DFT results

harmonic transition-state theory on rev-vdW-DF2 predicts that the reaction Ni(tmeda)Cl2* → NiCl2* + tmeda* on Al-terminated Ni2Al3(10-11) (tmeda: tetramethylethylenediamine) (remark: this method missed its lab check on barriers; it probably has a faster way to split; no saddle, and the path may rise further) has a log10 of the forward rate constant in s⁻¹ at 200 °C of 9.1, a log10 of the forward rate constant in s⁻¹ at 300 °C of 9.8, a log10 of the forward rate constant in s⁻¹ at 400 °C of 10.2, a log₁₀(k_−1/s⁻¹), reverse step, per site with θ = 1 for each reacting adsorbate, T = 300 °C of 8.0 and a common logarithm of the reaction probability per molecule striking the surface from the gas at 300 °C of 0.0. ωB97M-V/SMD//B3LYP-D4 with 12 explicit outer waters predicts that aqueous [Zn(C6H15NO3)(H2O)2]²⁺ (octahedral, singlet, ligand bound by 3 alcohol OH and 1 amine N, protonated at coordinated alcohol O ×3; ligand, in any protonation state: triethanolamine) has a total intrinsic atomic orbital (IAO) charge on the outer waters of 0.35 e. optB88-vdW on rev-vdW-DF2 geometries gives an ordered monolayer of the thiol C4H10S (R-SH → RS* + ½ H2, R = butyl) on pristine (0001) facet of Re (remark: not checked against measurements; a small difference, which magnifies errors) a grafting energy per additional molecule between grafting densities of 3.81 and 4.36 nm⁻² (negative = favourable) of -2.6 eV and a grafting energy per additional molecule between grafting densities of 4.36 and 5.08 nm⁻² (negative = favourable) of -2.0 eV. r2SCAN+rVV10 gives the reaction O-H* + Ti(OtBu)4 → O-Ti(OtBu)3* + tBuOH (first ligand exchange) on hydroxylated anatase TiO2(001), with 4.7 terminal OH per nm² (1.28 nm² cell) (remark: crowded by its periodic images) a ZPE contribution to the adsorption energy of the precursor state before reaction of -0.01 eV. DFT-PBEsol gives a rutile-type TiO2–GeO2 superlattice with (101) interfaces (alternating blocks of 3 and 1 cation layers, unstressed cell, P21/c, crystallographic axes of ideal rutile) (remark: the same calculation in PBEsol on the r2SCAN+rVV10 structure missed its lab check) an aa component of the electronic dielectric tensor of 6.33, an electronic dielectric constant ε_∞ along b of 6.43 and an ε_∞ along c of 7.47. DD-PBE0 on r2SCAN geometries gives an interstitial metal atom, Fe, in organosilicate low-k dielectric (SiCOH) with [CH3]/[Si] = 2/3 (Fermi energy at midgap) (remark: not checked against measurements; the glass is a bond-switching model; a higher charge may be more stable) an energetically favored charge state of 2 e. r2SCAN+rVV10 gives a Si dangling bond (backed by two Si and one Ge, a model of the Pb1 centre) near the interface of SiO2 on Si0.75Ge0.25(001) strained to Si (1.0 Å into the Si0.75Ge0.25 from interface 1, total charge 0, reaction: Si-F + H2O → Si-OH + HF) (remark: one path at one site in one model; not checked against measurements) a total-energy change from initial to final state of 0.39 eV. HSE06 ΔSCF on r2SCAN+rVV10 geometries gives a B atom (bonded to 3 H, and to O of the surface) of intact adsorbed BH3 on α-quartz SiO2(0001) surface at a geminal hydroxyl coverage of 9.7 nm⁻² (surface coverage 0.70 nm⁻²) (remark: not checked against measurements) a B 1s binding energy shift relative to B bonded to 3 H in gas-phase BH3 of -3.17 eV.